* titanium monocarbide (Fm3̄m), zinc impurity atoms dissolved, chemical potentials bounded by the elemental phases or spontaneous vacancy formation, competing compounds not considered: RPBE on r²SCAN geometries (remark: not checked against measurements) activation energy for interstitial diffusion at equilibrium under Ti-rich conditions, referenced to the most stable site 5.58 eV, activation energy for interstitial diffusion at equilibrium under C-rich conditions, referenced to the most stable site 5.08 eV
* nickel monosilicide (Pnma), zinc impurity atoms dissolved, chemical potentials bounded by the elemental phases or spontaneous vacancy formation, competing compounds not considered: PBEsol on r²SCAN geometries (remark: not checked against measurements) activation energy for interstitial diffusion at equilibrium under Ni-rich conditions, referenced to the most stable site 4.17 eV, activation energy for interstitial diffusion at equilibrium under Si-rich conditions, referenced to the most stable site 2.99 eV
* tungsten disilicide (I4/mmm), copper impurity atoms dissolved, chemical potentials bounded by the elemental phases or spontaneous vacancy formation, competing compounds not considered: optB86b-vdW on r²SCAN geometries (remark: not checked against measurements; may not be converged with the cell's size; this route is in doubt) activation energy for interstitial diffusion at equilibrium under W-rich conditions, referenced to the most stable site 5.79 eV, activation energy for interstitial diffusion at equilibrium under Si-rich conditions, referenced to the most stable site 5.33 eV
* titanium disilicide (Fddd), tin impurity atoms dissolved, chemical potentials bounded by the elemental phases or spontaneous vacancy formation, competing compounds not considered: r²SCAN (remark: not checked against measurements) activation energy for interstitial diffusion at equilibrium under Ti-rich conditions, referenced to the most stable site 4.79 eV, activation energy for interstitial diffusion at equilibrium under Si-rich conditions, referenced to the most stable site 3.99 eV
* molybdenum monocarbide (P6̄m2), copper impurity atoms dissolved, chemical potentials bounded by the elemental phases or spontaneous vacancy formation, competing compounds not considered: PBEsol on r²SCAN geometries (remark: not checked against measurements) activation energy for interstitial diffusion at equilibrium under Mo-rich conditions, referenced to the most stable site 4.24 eV, activation energy for interstitial diffusion at equilibrium under C-rich conditions, referenced to the most stable site 4.69 eV
* pentatitanium trisilicide (P6₃/mcm), tantalum impurity atoms dissolved, chemical potentials bounded by the elemental phases or spontaneous vacancy formation, competing compounds not considered: optB86b-vdW on r²SCAN geometries (remark: not checked against measurements) activation energy for interstitial diffusion at equilibrium under Ti-rich conditions, referenced to the most stable site 3.44 eV, activation energy for interstitial diffusion at equilibrium under Si-rich conditions, referenced to the most stable site 4.68 eV
* ZrB2 (P6/mmm), dissolved Mo, rich limits set by the pure elements or spontaneous vacancies, ignoring other compounds: optB86b-vdW on r²SCAN geometries (remark: not checked against measurements; may not be converged with the cell's size; this route is in doubt) activation energy for interstitial diffusion at equilibrium under Zr-rich conditions, referenced to the most stable site 11.16 eV, activation energy for interstitial diffusion at equilibrium under B-rich conditions, referenced to the most stable site 14.32 eV
* Nb2N (P-31m), dissolved Ag, rich limits set by the pure elements or spontaneous vacancies, ignoring other compounds: RPBE on r²SCAN geometries (remark: not checked against measurements) activation energy for interstitial diffusion at equilibrium under Nb-rich conditions, referenced to the most stable site 4.76 eV, activation energy for interstitial diffusion at equilibrium under N-rich conditions, referenced to the most stable site 5.98 eV